{"compound": "Ir(cyclo[CH2CH2CHCHCH2CHCHCH])(MeCp) adsorbed on Ir(100)", "method": "rev-vdW-DF2", "remark": "an adsorbate's ring lies on the surface, and has nearly left its metal; close to its periodic image, so may depend on the cell's size", "shortest bond from adsorbate Ir to surface Ir [Å]": 2.51, "shortest bond from adsorbate C to surface Ir [Å]": 2.12, "longest C-C bond length within the adsorbate [Å]": 1.53, "longest Ir-C bond length within the adsorbate [Å]": 2.10}